Calculated properties

Within optB88-vdW//rev-vdW-DF2, the reaction Ru(acac)3(g) + 3/2 Al(CH3)3(g) → Ru(s) + 3/2 Al(acac)(CH3)2(g) + 15/4 C2H4(g) + 3/2 CO2(g) (acac: acetylacetonate) (remark: this method missed its lab check, putting depositions too far uphill) is found to have a reaction energy from total electronic energies of -1.20 eV, a reaction free energy at 200 °C with each gas at 1 bar of -4.38 eV, a reaction free energy at 300 °C with each gas at 1 bar of -4.99 eV and a reaction free energy at 400 °C with each gas at 1 bar of -5.60 eV.

Within rev-vdW-DF2, the reaction 1/2 Ni2Si(s) + SiH2I2(g) → NiSi(s) + 1/2 SiI4(g) + H2(g) (remark: not checked against measurements) is found to have a reaction energy from total electronic energies of -0.30 eV, a reaction free energy at 200 °C with each gas at 1 bar of -0.46 eV, a reaction free energy at 300 °C with each gas at 1 bar of -0.49 eV and a reaction free energy at 400 °C with each gas at 1 bar of -0.52 eV.

Within RPBE//rev-vdW-DF2, the reaction Ir(acac)3(g) + AlI3(g) + 21/2 H2(g) → IrAl(s) + 15/2 C2H4(g) + 3/2 I2(g) + 6 H2O(g) (acac: acetylacetonate) (remark: this method missed its lab check, putting depositions too far uphill) is found to have a reaction energy from total electronic energies of -1.07 eV, a reaction free energy at 200 °C with each gas at 1 bar of -3.13 eV, a reaction free energy at 300 °C with each gas at 1 bar of -3.80 eV and a reaction free energy at 400 °C with each gas at 1 bar of -4.43 eV.

Within optB88-vdW//rev-vdW-DF2, the reaction 1/4 TiSi2(s) + Ti(CH3)Cl3(g) → 1/2 SiC(s) + 1/2 TiC(s) + 3/4 TiCl4(g) + 3/2 H2(g) (remark: this method missed its lab check, putting depositions too far uphill) is found to have a reaction energy from total electronic energies of -0.52 eV, a reaction free energy at 200 °C with each gas at 1 bar of -1.25 eV, a reaction free energy at 300 °C with each gas at 1 bar of -1.35 eV and a reaction free energy at 400 °C with each gas at 1 bar of -1.45 eV.